Calculated properties

With HSE06, we obtain for the (100) surface of LaZnNiGe2 (I-4m2) (6.2 Å film) (remark: doubtful) a density of states within about 0.2 eV of the Fermi energy of 0.340 states/eV per atom.
With WC, we obtain for a (100) thin film of AlScGe (thickness ≈ 8 Å, indices referred to the ordered cell, Ga substituted for the outermost Al) a work function of 3.21 eV.
With PBEsol, we obtain for a BiSn$_3$Te$_4$(10$\bar{1}$0) slab (R$\bar{3}$m) (slab thickness = 4.0 Å) (remark: doubtful: the cells may differ in a second way, such as a distortion that only some of them made, so their differences needn't come from the stated change) a work function of 4.84 eV.
Calculations on AgMnO2 (C2/m) with vdW-DF-C09 (remark: not the ground state) yield a density of states within about 0.2 eV of the Fermi energy of 0.090 states/eV per atom, a spin polarization near the Fermi level of 43.08 % and a largest atomic spin magnetic moment of 3.623 μB.
With PBEsol, we obtain for TiVMo2N4 (P3m1) a formation enthalpy of -1.03 eV atom⁻¹.
With r2SCAN, we obtain for PdMnO$_4$ (P2$_1$/c) a largest atomic spin magnetic moment of 2.519 μB.
Calculations on wolframite-type magnesium molybdate with HSE06 yield a formation enthalpy of -2.28 eV atom⁻¹. When MgMoO4 (C2/m) is measured, the formation enthalpy is -329.9 kcal/mol (298 K).
Calculations on Cr$_{V}$ in A15 CoV$_3$ (1 out of 24) with r2SCAN yield a density of states within about 0.4 eV of the Fermi energy of 0.997 states/eV per atom.
With r2SCAN, we obtain for In$_3$MgCa$_3$Sr (R3m) a crystal density of 3.986 g/cm^3, a mean nearest-neighbour distance of 3.321 Å, a lattice parameter along the a axis of 5.531 Å, a c of 27.21 Å, an average distance between Sr and its 8 nearest neighbours of 3.451 Å and an average distance between Ca and its 8 nearest neighbours of 3.376 Å.
Calculations on an Ir$_4$Ti$_4$Zr$_5$(110) slab (I4/m) (slab thickness = 22.4 Å) with PET-OMat-S (machine-learned potential) yield a surface energy σ of 1.90 J/m².
With r2SCAN, we obtain for a neutral Si-on-Ni antisite in Ca3Ni4Si4 (I-43m) (33-atom cell) a mean radial shift ⟨Δr⟩ of the defect's first neighbours (negative if inward) of 0.112 Å and a maximum displacement of a host atom from its unrelaxed position of 0.172 Å.
With r²SCAN+rVV10, we obtain for a Sn$_2$SrGe$_2$(10$\bar{1}$1) slab (P$\bar{3}$m1) (slab thickness = 10.6 Å) a work function of 4.00 eV.
Calculations on neutral Vac$_{In}$ (site 2 of 3) in GaIn$_6$ScN$_8$ (C2/m) (cell size N$_{atoms}$ = 32) with HSE06 yield a calculated widest DOS gap near the Fermi level E$_F$ of 0.291 eV, a calculated E$_{gap}$ (HOMO-LUMO) of 0.000 eV, a net μ$_{spin}$ per cell of 3 μB and a largest atomic spin magnetic moment of 0.397 μB.
With rVV10, we obtain for ordered WTe$_{1.25}$S$_{0.75}$ (Cm) a directionally averaged hole effective mass (harmonic mean) of 1.524 m_e, a G$_{VRH}$ of 28.72 GPa, a Young's modulus E in the Hill approximation of 70.88 GPa, a highest zone-center phonon frequency of the computed cell of 365.2 cm-1, an enthalpy of mixing ΔH$_{mix}$ from the P63/mmc end members WS$_2$ and WTe$_2$ of 31.00 meV/atom and an isotropic Poisson ratio (VRH) of 0.234.
Calculations on a 2D sheet of PdMnTe$_2$ (R3m) (1L nanosheet) with PBEsol+SOC yield a density of states within about 0.2 eV of the Fermi energy of 0.523 states/eV per atom, a largest atomic spin magnetic moment of 3.646 μB and a largest orbital moment magnitude on any atom of 0.023 μB.
With r²SCAN+D3(BJ), we obtain for AgK$_4$Cl$_5$ (I4) (remark: doubtful: it includes the strain energy of another functional's geometry) a formation enthalpy of -1.92 eV atom⁻¹.